Calculated properties

Q: What does r²SCAN on r²SCAN+rVV10 geometries give for a free-standing (001) slab of polar orthorhombic (Pca21) ZrO₂ with 6 cation layers (polar axis c, 1×2 cell, with 2 × (OH⁻ added on the positive face and H⁺ added on the negative face), doped with 1 Be for Zr and 1 O vacancy per 53 Å² cell, dopants in the outermost cation layer at the polarization's negative face) (remark: not checked against measurements)?
A: The incorporation energy per Be dopant from wurtzite BeO, with monoclinic ZrO₂ as by-product is 0.125 eV per Be.